Simulation summary

## Al5CoRh4 (P4/mmm)
HSE results
calculated VBM–CBM gap: 0.00 eV

## Pt7Ta (I4/mmm)
r²SCAN results
calculated VBM–CBM gap: 0.00 eV

## Al4Se4TeS (Pmm2), -3% (100) biaxial strain
evGW@r²SCAN results
calculated VBM–CBM gap: 3.83 eV

## Ga2MgSiO6 (R3)
GGA-PBEsol results
calculated VBM–CBM gap: 3.61 eV

## Al4MgSr (F-43m)
HSE12s results
calculated VBM–CBM gap: 0.00 eV

## SnPd2Lu2Li2Si (R3m)
HSE results
calculated VBM–CBM gap: 0.55 eV

## LiNa2PSe4 (I-4)
DD-r²SCANH results
calculated VBM–CBM gap: 3.07 eV

## HRhS2 (Pmn21), -1.6% biaxial strain in the (010) plane
HSE06+D3 results
calculated VBM–CBM gap: 1.49 eV

## Mo15Ta (Pm-3m)
r²SCAN+SOC results
calculated VBM–CBM gap: 0.00 eV

## Fe3Ta2Zr (P4/mmm), ferromagnetic order
BEEF-vdW results
calculated VBM–CBM gap: 0.00 eV

## ScNaS2 (R-3m), uniaxial strain ε = +3% along [11-20]
GGA-PBEsol results
calculated VBM–CBM gap: 1.54 eV

## Be2Ge2PSbAs2 (P1), P1 configuration, 67% heteroatomic pairs
HSE results
remark: doubtful: a label or description may not fit the structure that was computed
calculated VBM–CBM gap: 1.00 eV

## Sr2CdO2I2 (C2/m), on the lattice of Sr2ZnO2I2
HSE results
calculated VBM–CBM gap: 4.34 eV

## SnAl2Rh2 (P-3m1)
rev-vdW-DF2 results
calculated VBM–CBM gap: 0.00 eV

## ScIn3O6 (R-3)
HSE results
calculated VBM–CBM gap: 3.42 eV

## AgCrHf2 (P4/mmm)
r²SCAN results
calculated VBM–CBM gap: 0.00 eV